Computed values

compound  system  theory  remark  result
amorphous InGaZnO_x (In/Ga/Zn molar ratio 1/1/2)  O atom (bonded to 2 In and 1 Zn at 1.87 to 2.15 Å), melt-quench model no. 7, without defects  HSE06 on r²SCAN geometries  such values missed their lab check; a learned potential made the glass  ¹⁷O quadrupole coupling constant (C_Q) 4.10 MHz
GaAs  N-O pair (N_As–O_As), charge 0, spin 1/2, about Cs symmetry, nucleus: N with 4 Ga at 2.03 to 2.07 Å, part of the defect, 2.07 Å from the atom with the most spin  hybrid DFT (HSE06)  this charge is never the stable one  p-projected spin magnetization within the atom's PAW sphere 0.052 electrons
amorphous GaZnO_x (Ga/Zn = 2/1)  O atom (bonded to 2 Ga and 1 Zn; 2.67 Å from the defect) at an O vacancy holding two H (charge +2; as one H on metal and a hydroxyl; the missing O was bonded to 2 Ga and 1 Zn; nearest metals Ga at 1.8 Å, Ga at 1.9 Å, Zn at 3.2 Å, Ga at 3.4 Å and Ga at 3.5 Å)  HSE06 on r²SCAN geometries  such values missed their lab check; a learned potential made the glass  ¹⁷O quadrupole coupling constant (C_Q) 5.28 MHz
perovskite SrZrO₃:Y,Ta (1 Y_Zr + 1 Ta_Zr per 8 f.u.)  most stable ordering identified (P1̄), optimized at zero stress  HSE06 on r²SCAN+rVV10 geometries  not checked against measurements  calculated E_gap 4.75 eV
fluorine at the Σ7 (0001) twist grain boundary in hexagonal close-packed ruthenium  areal solute density 1/1.33 nm⁻²  DFT (PBEsol)  only its sign in r2SCAN was checked against measurements  Rice-Wang embrittlement energy per solute atom, signed negative for embrittlers and positive for cohesion enhancers, solute at its lowest-energy site on either fracture surface -3.71 eV
the aqueous cleavage of the Si-O bond of Si(CH3)2(OH)-OSi(OH)3 (a cluster model of a low-k organosilicate) by HF with HCl  3 further explicit waters, etchant at 1 mol/L, its parts already together, associative path  ωB97M-V/SMD//B3LYP-D4  this method missed its lab check  relative Gibbs energy of the pre-reactive complex (25 °C, separated reactants as zero) 2.3 kJ mol⁻¹; Gibbs energy change at 25 °C on going from the separated reactants to transition state 1 (Si-F formation accompanied by 2 H transfers) 39.5 kJ mol⁻¹; ΔGIM relative to the sum of the isolated reactants (adduct intermediate, T = 25 °C) 35.1 kJ mol⁻¹; Gibbs free energy ΔG at 25 °C of the second transition state, involving cleavage of the Si–O bond and 2 hydrogen transfers, referenced to infinitely separated reactants 53.5 kJ mol⁻¹; Gibbs free energy change from the separated reactants to the product complex at 25 °C -9.6 kJ mol⁻¹
gaseous Hf(MeCp)  name: (methylcyclopentadienyl)hafnium  binary-encounter-Bethe (BEB) theory on G0W0 levels//ωB97X-D3(BJ)  not checked against measurements  kiz (Maxwellian, Te = 2 eV) 4.3e-15 m³/s; kiz (Maxwellian, Te = 3 eV) 1.7e-14 m³/s; kiz (Maxwellian, Te = 5 eV) 6.2e-14 m³/s; kiz (Maxwellian, Te = 10 eV) 2.1e-13 m³/s
clean 2×1-reconstructed Si(001) surface  band of the Ge-H stretch of GeH bonded to Ge and two Si (one mode per cell) at the reacting site after the step Ge2H6(g) → Ge2H5* + H* (at the two atoms of one dimer (bare Ge and bare Ge)), computational cell 2.4 nm² in area  r²SCAN+rVV10  the product may have lower forms  harmonic frequency 2064 cm-1; anharmonic frequency (Morse estimate) 1983 cm-1; harmonic frequency ω of the deuterated analog (D for H) 1469 cm-1
Si–N bond-breaking reaction of Si(NH₂)₂(OH)-N(SiH₃)₂ (a cluster representing silicon nitride) with F⁻ and NH₄⁺ in water  reactants plus 3 explicit H2O, preformed etchant complex conc. 1 M, associative mechanism  LC-ωPBE-D3(BJ)/SMD//B3LYP-D4  this method missed its lab check  Gibbs energy of the third reaction intermediate (adduct) minus the summed Gibbs energies of the individual reactants at 25 °C -26.4 kJ mol⁻¹; G_rel of the 4th TS (2 hydrogen transfers, 25 °C, zero at separated reactants) 43.5 kJ mol⁻¹; G(INT4, adduct) − G(separated reactants) at 25 °C 35.5 kJ mol⁻¹; G(TS5, Si–N cleavage) − G(separated reactants) at 25 °C 40.1 kJ mol⁻¹; Gibbs free energy change from the separated reactants to the product complex at 25 °C -31.1 kJ mol⁻¹
a parallel bilayer of CdI2-type ZnCl2 in AbC AbC stacking  sites lettered from the bottom, anions in capitals  r²SCAN+rVV10  -  d_int (distance between the layers' facing atomic planes) 3.095 Å; rigid-layer LBM frequency 36.4 cm-1
amorphous InZnO_x (In/Zn = 5/1)  O atom (bonded to 2 In and 1 Zn at 1.92 to 2.21 Å), melt-quench model no. 6, without defects  DFT (r2SCAN)  such values missed their lab check; a learned potential made the glass  ¹⁷O quadrupole coupling constant (C_Q) 2.03 MHz; EFG asymmetry parameter η 0.70
a-In-Sc-O (In:Sc = 5:1) containing an H_i defect  site-averaged, EF at the CBM, relative to ½H₂  HISS  a learned potential made the glass; not checked against measurements; some of its traps are shallow in r2SCAN, and may ionise in a larger cell  formation energy of the defect in the -1 charge state 0.44 eV
tetragonal rutile SnO₂  Re-on-Sn substitution, μ_tot(q = +3) = 0 μB, μ_tot(q = +2) = 1 μB  hybrid DFT (HSE06)  such barriers missed their lab check, and real ones can be far lower  classical e⁻ capture barrier (CCD curve crossing, q_initial = +3) 0.63 eV; Marcus barrier for electron capture in charge state +3 0.63 eV; classical hole capture barrier at charge +2 from the configuration coordinate diagram 0.06 eV; Marcus barrier for hole capture in charge state +2 0.06 eV
amorphous InGaO_x (In/Ga = 2/1)  O atom (bonded to 4 In; 3.89 Å from the defect) at an O vacancy holding one H (charge -1; as H on metal; the missing O was bonded to 2 In and 1 Ga; nearest metals In at 1.9 Å, In at 2.0 Å, Ga at 2.8 Å, In at 3.4 Å and In at 3.4 Å)  DFT (r2SCAN)  not checked against measurements; a learned potential made the glass; it may ionize in a larger cell; metals trap two of the electrons, and in HSE06 such forms are almost never as stable as charge +1; includes a lasting rearrangement of the glass; without the cell's charged background, about 0.2 eV higher per unit of positive charge; with the core hole its sign may differ  O 1s binding energy shift in the initial-state approximation, relative to the O mean in the pristine film -0.47 eV; O 1s binding energy shift in the initial-state approximation, relative to the same atom without the defect -0.49 eV
Ru at the Σ17 (410)[001] symmetric tilt grain boundary in fcc Cu  one solute atom per 0.79 nm²  RPBE  only its sign in r2SCAN was checked against measurements  effect of solute on work of separation, per solute atom, Rice-Wang (positive = cohesion-enhancing, negative = embrittling), without solute rearrangement to other surface sites 0.77 eV
an extra Ag atom in amorphous SiO2 of ordinary density, built by bond switching  charge +1, Fermi level at mid-gap, mean over cells' lowest sites  HSE06 on r²SCAN geometries  not checked against measurements; the glass is a bond-switching model  insertion energy relative to an isolated Ag atom -1.06 eV